Simulation summary

C_O near the interface of an a-SiO2 layer on a-InGaZnO4 (model #2), depth in a-InGaZnO4 = 6.6 Å, relative to interface 1 / r²SCAN (remark: one site in one model; one charge is only metastable; the glass itself may hold the carrier; includes a wider rearrangement of the stack; an unsure charge correction; the same calculation in HSE06 missed its lab check) / transition level above valence band of amorphous InGaZnO4 (+6/+4) 1.61 eV